Computed values

Within r²SCAN, the BiIn8(301) surface in I4/mmm (remark: on (301), nearest to In) is found to have an E_ads(dissociated CO2, adjacent fragments, r2SCAN) of 0.68 eV. Within r²SCAN, the η-AuSn4(010) surface in Ccce (remark: on (010), nearest to Sn) is found to have an E_ads(dissociated CO2, adjacent fragments, r2SCAN) of 0.86 eV. the In3MgN2Ni8(001) surface in P2/m was studied in r²SCAN (remark: on (001), C next to Ni, O to In, Mg and Ni), where its E_ads(dissociated CO2, adjacent fragments, r2SCAN) equals -1.14 eV. the InSe2Ta(0001) surface in P-6m2 was studied in r²SCAN (remark: on the In side of (0001), nearest to In), where its E_ads(dissociated CO2, adjacent fragments, r2SCAN) equals 0.48 eV.